4H-SiC (P63mc), Mo on Si's site, 4H polytype, charge -1, spin 3/2, on the quasi-cubic site of Si, about Cs symmetry, nucleus: Si with 4 C at 1.84 to 1.90 Å, 3.09 Å from the atom with the most spin, mean of 2 alike | PBEsol on HSE06 geometries | atomic spin population (Voronoi partitioning) 0.060 electrons
zinc-blende Si₀.₅Ge₀.₅ (F-43m, no. 216), substitutional chromium on the silicon site (CrSi), an ordered alloy, charge -1, spin 3/2, about C3v symmetry, nucleus: Ge with 3 Si at 2.36 to 2.37 Å and 1 Cr at 2.45 Å, 2.45 Å from the atom with the most spin | HSE06 (remark: may be spin-contaminated) | atomic spin population (Voronoi partitioning) -0.006 electrons | N_s↑ − N_s↓ in the atom's PAW sphere -0.013 electrons | local p-channel spin population (PAW-sphere projection) -0.028 electrons | d-projected spin magnetization within the atom's PAW sphere 0.006 electrons
HfO₂ (Pca2₁, no. 29), scandium–fluorine complex (ScHf–FO), charge +1, spin 1/2, on the O site with 3 Hf at a mean 2.10 Å, about C1 symmetry, nucleus: Hf with 7 O at 2.09 to 2.21 Å, 2.14 Å from the atom with the most spin | HSE06 (remark: a lower, rearranged state exists; the electron may be partly the host's own) | atomic spin population (Voronoi partitioning) -0.012 electrons | N_s↑ − N_s↓ in the atom's PAW sphere -0.001 electrons | local p-channel spin population (PAW-sphere projection) -0.001 electrons | d-projected spin magnetization within the atom's PAW sphere -0.012 electrons
HfSiO₄ (I4₁/amd, no. 141), silicon–silicon complex (SiHf–SiHf), charge +1, spin 1/2, about C1 symmetry, nucleus: Si with 4 O at 1.61 to 1.70 Å, 1.7 Å from the atom with the most spin | DD-PBE0 on HSE06 geometries | atomic spin population (Voronoi partitioning) -0.004 electrons
monoclinic ZrO₂ (P2₁/c, no. 14), substitutional vanadium on the zirconium site, charge +2, spin 1/2, about C1 symmetry, nucleus: Zr with 7 O at 2.03 to 2.23 Å, 2.22 Å from the atom with the most spin | PBEsol on HSE06 geometries (remark: a lower, rearranged state exists) | atomic spin population (Voronoi partitioning) -0.009 electrons
zinc-blende GaAs (F-43m), N on As's site next to S on As's site, charge 0, spin 1/2, about Cs symmetry, nucleus: Ga with 1 N at 2.05 Å and 3 As at 2.48 to 2.51 Å, 3.38 Å from the atom with the most spin | PBEsol on HSE06 geometries (remark: this charge is never the stable one; probably depends on the cell's size) | atomic spin population (Voronoi partitioning) 0.035 electrons
tetragonal rutile SnO₂, gallium–aluminum complex (GaSn–AlSn), charge -1, spin 1/2, about Cs symmetry, nucleus: Sn with 6 O at 2.04 to 2.19 Å, 2.19 Å from the atom with the most spin | r2SCAN on HSE06 geometries | atomic spin population (Voronoi partitioning) -0.007 electrons
ordered Hf₀.₅Zr₀.₅O₂ (Pc, no. 7), yttrium–tungsten complex (YZr–WHf), polar orthorhombic phase, Hf and Zr in alternate (001) planes, charge -1, spin 1, about C1 symmetry, nucleus: Hf with 7 O at 2.05 to 2.24 Å, 3.52 Å from the atom with the most spin | DD-PBE0 on HSE06 geometries | atomic spin population (Voronoi partitioning) 0.003 electrons